First-principles data

crystal; space group; functional; result
Mn5Cr4O12; P-1, #2; r²SCAN+U; "nearest-neighbour bond length d(Mn–O) 1.91 Å; nearest-neighbour bond length d(Cr–O) 1.98 Å"
TlBiGeS3; P2_1/m, #11; r²SCAN+rVV10; "nearest-neighbour bond length d(Ge–S) 2.37 Å; nearest-neighbour bond length d(Bi–S) 2.76 Å; nearest-neighbour bond length d(Tl–S) 3.02 Å"
CsMnPO3F3; P2_1, #4; r²SCAN+U; "nearest-neighbour bond length d(P–O) 1.50 Å; nearest-neighbour bond length d(P–F) 1.56 Å; nearest-neighbour bond length d(Mn–F) 1.81 Å; nearest-neighbour bond length d(Cs–O) 3.00 Å; nearest-neighbour bond length d(Cs–F) 3.09 Å"
raspite-type PbWO4; -; r2SCAN; "nearest-neighbour bond length d(W–O) 1.77 Å; nearest-neighbour bond length d(Pb–O) 2.34 Å"
Ti9ZnGa2; P4/mmm, #123; r2SCAN; "nearest-neighbour bond length d(Ti–Ga) 2.82 Å; smallest titanium–titanium separation d_min 2.83 Å; nearest-neighbour bond length d(Ti–Zn) 2.84 Å"
MgPaSbO6; P-31c, #163; r2SCAN; "nearest-neighbour bond length d(Sb–O) 1.98 Å; nearest-neighbour bond length d(Mg–O) 2.08 Å; nearest-neighbour bond length d(Pa–O) 2.20 Å"
CsCePdTe3; Cmcm, #63; r²SCAN+rVV10; "nearest-neighbour bond length d(Pd–Te) 2.66 Å; nearest-neighbour bond length d(Ce–Te) 3.06 Å; nearest-neighbour bond length d(Cs–Te) 3.78 Å"
Ca2PdPt3As4; P-4m2, #115; r2SCAN; "nearest-neighbour bond length d(Pt–As) 2.43 Å; nearest-neighbour bond length d(Pd–As) 2.57 Å; nearest-neighbour bond length d(Ca–As) 3.30 Å"
Na3U2HfN6; C2/m, #12; r2SCAN; "nearest-neighbour bond length d(U–N) 2.22 Å; nearest-neighbour bond length d(Hf–N) 2.23 Å; nearest-neighbour bond length d(Na–N) 2.62 Å"
Cs2PtPo2; Immm; r²SCAN+rVV10; "nearest-neighbour bond length d(Pt–Po) 2.75 Å; nearest-neighbour bond length d(Cs–Po) 3.82 Å"
CaPt2Zn2; I4/mmm; r2SCAN; "nearest-neighbour bond length d(Pt–Zn) 2.46 Å; nearest-neighbour bond length d(Ca–Zn) 3.11 Å"
La3Cu2CoO9; P-3m1, #164; r²SCAN+U; "nearest-neighbour bond length d(Co–O) 1.89 Å; nearest-neighbour bond length d(Cu–O) 1.92 Å; nearest-neighbour bond length d(La–O) 2.71 Å"
Sc3RuGa3Ge2; P-62m, #189; r2SCAN; "nearest-neighbour bond length d(Ru–Ga) 2.58 Å; nearest-neighbour bond length d(Ga–Ge) 2.60 Å; nearest-neighbour bond length d(Sc–Ru) 2.77 Å"
YMgNi2; Amm2; r2SCAN; "smallest nickel–nickel separation d_min 2.31 Å; nearest-neighbour bond length d(Mg–Ni) 2.76 Å; nearest-neighbour bond length d(Y–Ni) 2.76 Å"
K2PbCdF6; P2_1/c, #14; r2SCAN; "nearest-neighbour bond length d(Cd–F) 2.23 Å; nearest-neighbour bond length d(Pb–F) 2.43 Å; nearest-neighbour bond length d(K–F) 2.63 Å"
distorted inverse spinel LiCuVO4; -; r²SCAN+U; "nearest-neighbour bond length d(V–O) 1.67 Å; nearest-neighbour bond length d(Cu–O) 1.97 Å; nearest-neighbour bond length d(Li–O) 2.09 Å"
Co2TiSe3; P21/m; r²SCAN+rVV10; "smallest cobalt–cobalt separation d_min 2.33 Å; nearest-neighbour bond length d(Co–Se) 2.39 Å; nearest-neighbour bond length d(Ti–Se) 2.48 Å"
BaSrRhCu; R3m, #160; r²SCAN+rVV10; "nearest-neighbour bond length d(Rh–Cu) 2.48 Å; nearest-neighbour bond length d(Sr–Cu) 3.13 Å; nearest-neighbour bond length d(Ba–Rh) 3.22 Å"
Ni2AuAl2; P4/mbm, #127; r2SCAN; "nearest-neighbour bond length d(Ni–Al) 2.43 Å; nearest-neighbour bond length d(Ni–Au) 2.70 Å"
LaCo5Ga7; Imm2, #44; r2SCAN; "smallest cobalt–cobalt separation d_min 2.45 Å; nearest-neighbour bond length d(Co–Ga) 2.49 Å; smallest gallium–gallium separation d_min 2.62 Å; nearest-neighbour bond length d(La–Ga) 2.98 Å"
Sr5Ga2; Ibam, #72; r2SCAN; nearest-neighbour bond length d(Sr–Ga) 3.22 Å
K2Se5; C2/m, #12; r²SCAN+rVV10; "smallest selenium–selenium separation d_min 2.37 Å; nearest-neighbour bond length d(K–Se) 3.31 Å"
TlGaSiF6; P3m1, #156; r2SCAN; "nearest-neighbour bond length d(Si–F) 1.69 Å; nearest-neighbour bond length d(Ga–F) 2.54 Å; nearest-neighbour bond length d(Tl–F) 2.86 Å"
Cs2TbYS4; P-3m1, #164; r²SCAN+rVV10; "nearest-neighbour bond length d(Tb–S) 2.77 Å; nearest-neighbour bond length d(Y–S) 2.77 Å; nearest-neighbour bond length d(Cs–S) 3.45 Å"